When Ba₂Sn₈Bi (#2) is calculated with r2SCAN, the mean Bader charge (Ba) is 1.19 e, the mean Bader charge (Sn) is -0.27 e and the mean Bader charge (Bi) is -0.25 e. When Ba₅P₃ (#12) is calculated with r2SCAN+rVV10, the mean Bader charge (Ba) is 1.14 e and the mean Bader charge (P) is -1.90 e. We ran r2SCAN+U on MoSi₂O₆ (#15) and found that its mean Bader charge (Mo) is 2.45 e, its mean Bader charge (Si) is 3.35 e and its mean Bader charge (O) is -1.52 e. When Mo₂Fe₆P₃ (#59) is calculated with r2SCAN, the mean Bader charge (Mo) is 0.68 e, the mean Bader charge (Fe) is 0.27 e and the mean Bader charge (P) is -0.99 e. When Ti₄MnRh (#123) is calculated with r2SCAN, the mean Bader charge (Ti) is 0.74 e, the mean Bader charge (Mn) is -1.30 e and the mean Bader charge (Rh) is -1.66 e. We ran r2SCAN on Sr₂Cu₃AgSn₄ (#115) and found that its mean Bader charge (Sr) is 1.40 e, its mean Bader charge (Cu) is -0.41 e, its mean Bader charge (Ag) is -0.52 e and its mean Bader charge (Sn) is -0.26 e. We ran r2SCAN on Sr₂Au₅Ga₂ (#123) and found that its mean Bader charge (Sr) is 1.45 e, its mean Bader charge (Au) is -0.72 e and its mean Bader charge (Ga) is 0.36 e. When LaHg2 (P6/mmm) is calculated with r2SCAN, the mean Bader charge (La) is 1.47 e and the mean Bader charge (Hg) is -0.73 e. We ran r2SCAN on DyFeGe2 (P21/m) and found that its mean Bader charge (Dy) is 1.59 e, its mean Bader charge (Fe) is -0.20 e and its mean Bader charge (Ge) is -0.70 e. We ran r2SCAN+U+rVV10 on Fe₃IBr₇ (#1) and found that its mean Bader charge (Fe) is 1.35 e, its mean Bader charge (I) is -0.32 e and its mean Bader charge (Br) is -0.53 e. When C₇H₁₁N₃O₃ (#2) is calculated with r2SCAN+rVV10, the mean Bader charge (C) is 0.33 e, the mean Bader charge (H) is 0.13 e, the mean Bader charge (O) is -0.76 e and the mean Bader charge (N) is -0.49 e. We ran r2SCAN+rVV10 on NiTeSe (#156) and found that its mean Bader charge (Ni) is 0.26 e, its mean Bader charge (Te) is 0.15 e and its mean Bader charge (Se) is -0.40 e. We ran r2SCAN+rVV10 on ReO₂Cl₃ (#58) and found that its mean Bader charge (Re) is 2.63 e, its mean Bader charge (O) is -0.67 e and its mean Bader charge (Cl) is -0.43 e. We ran r2SCAN+rVV10 on Y₅BTe₄ (#79) and found that its mean Bader charge (Y) is 1.67 e, its mean Bader charge (B) is -2.47 e and its mean Bader charge (Te) is -1.47 e. We ran r2SCAN on La2Pd2Pt5Sb (P4/mbm) and found that its mean Bader charge (La) is 1.67 e, its mean Bader charge (Pd) is -0.25 e, its mean Bader charge (Pt) is -0.64 e and its mean Bader charge (Sb) is 0.36 e. When K₃Gd(C₂O₄)₃·3H₂O (#2) is calculated with r2SCAN+rVV10, the mean Bader charge (K) is 0.89 e, the mean Bader charge (Gd) is 2.27 e, the mean Bader charge (H) is 0.62 e, the mean Bader charge (C) is 1.74 e and the mean Bader charge (O) is -1.28 e. We ran r2SCAN+rVV10 on BaCuGa (P-1) and found that its mean Bader charge (Ba) is 0.94 e, its mean Bader charge (Cu) is -0.42 e and its mean Bader charge (Ga) is -0.52 e. When BaC₆ (#194) is calculated with r2SCAN, the mean Bader charge (Ba) is 1.00 e and the mean Bader charge (C) is -0.17 e. When Mn₃Pt₁₂Au (#123) is calculated with r2SCAN, the mean Bader charge (Mn) is 1.13 e, the mean Bader charge (Pt) is -0.29 e and the mean Bader charge (Au) is 0.05 e. When CaPd₃Bi₂ (#12) is calculated with r2SCAN, the mean Bader charge (Ca) is 1.44 e, the mean Bader charge (Pd) is -0.52 e and the mean Bader charge (Bi) is 0.07 e. We ran r2SCAN+rVV10 on KBi4S6 (Cmcm) and found that its mean Bader charge (K) is 0.83 e, its mean Bader charge (Bi) is 1.24 e and its mean Bader charge (S) is -0.97 e. We ran r2SCAN on Li₃Zn(CO₃)(PO₄) (#4) and found that its mean Bader charge (Li) is 0.91 e, its mean Bader charge (Zn) is 1.41 e, its mean Bader charge (C) is 2.36 e, its mean Bader charge (P) is 3.87 e and its mean Bader charge (O) is -1.48 e. We ran r2SCAN on Au₃InGe (#11) and found that its mean Bader charge (Au) is -0.42 e, its mean Bader charge (In) is 0.78 e and its mean Bader charge (Ge) is 0.50 e. We ran r2SCAN on CaZn₇O₈ (#156) and found that its mean Bader charge (Ca) is 1.53 e, its mean Bader charge (Zn) is 1.27 e and its mean Bader charge (O) is -1.31 e.